crystal & symmetry & system & method & remark & magnetization M [μ_B/atom] \\
\hline
calcium iron hafnium oxide CaFe2HfO6 & R3, rhombohedral & - & DFT-PBEsol & not the ground state & 0.60 \\
calcium vanadium oxide Ca5VO6 & C2/m, monoclinic & - & MVS & not the ground state & 0.25 \\
intermetallic TaRu2Cu & I-4m2, tetragonal & lattice fixed to that of TaRu2Pt & DFT-PBEsol & - & 0.04 \\
copper gold fluoride CuAu3F8 & C2/m, monoclinic & - & HSE06+D3(BJ) & - & 0.00 \\
La2Mn2O3Te2 & I4/mmm & on the lattice of La2Mn2O3Se2 & DFT-HSE06 & - & 0.00 \\
lithium ruthenium fluoride LiRuF6 & P312, trigonal & +2% equibiaxial strain in (11-20) & DD-PBE0 & - & 0.38 \\
lithium iron iodide LiFeI4 & I-4, tetragonal & - & HLE17 & not the ground state & 0.83 \\
Mo3 S1 Se3 Te2 & P3m1, trigonal & lattice fixed to that of Zr3SSe3Te2 & DFT (LDA) & - & 0.00 \\
FeC2N2S2 & C2/m & +0.75% uniaxial strain along [100] & rVV10 & not the ground state & 0.57 \\
BaIrSiO6 & P312 & +2% uniaxial strain along [11-20] & DFT-PBEsol & - & 0.13 \\
cobalt molybdenum nitride CoMoN2 & P63/mmc, hexagonal & lattice fixed to that of CdMoN2 & optPBE-vdW & - & 0.69 \\
Cr2PtAu5 & I4/mmm & - & DFT (LDA) & - & 1.10 \\